{"compound": "gas-phase HF activation by RhCl(CO) through oxidative addition to yield RhHClF(CO)", "method": "ωB97X-D3(BJ)", "ΔS‡(298 K, 1 bar) from separated reactants on the triplet surface [J/(mol K)]": -103.7, "ΔE_ZPE (triplet TS minus separated reactants) [kJ mol⁻¹]": -5.3}
{"compound": "gas-phase protolysis Si(CH3)3(N(CH3)2) + CH3C(O)OH → Si(CH3)3(OC(CH3)(O)) + HN(CH3)2", "method": "ωB97X-D3(BJ)", "entropy of activation at 298 K with respect to the free reactants (singlet channel, 1 bar standard state) [J/(mol K)]": -202.6, "zero-point vibrational energy contribution to the enthalpy of activation from separated reactants along the singlet path [kJ mol⁻¹]": 12.0}